1. AlGa2InSb4 (No. 82), ε_[110] = +3%, uniaxial: LDA (remark: doubtful: the gap is so narrow that the bands may be crossed or inverted) theoretical electronic band gap 0.02 eV
2. AuMg4 (I4/mmm): HSE06 theoretical electronic band gap 0.00 eV
3. TiSi4TaC6 (No. 156), biaxial ε∥ = -1.2%, (10-10) plane: r²SCAN theoretical electronic band gap 0.00 eV
4. Zn2Mg3S3Se2 (No. 160), ε_[1-100] = -1.5%, uniaxial: r²SCAN theoretical electronic band gap 2.58 eV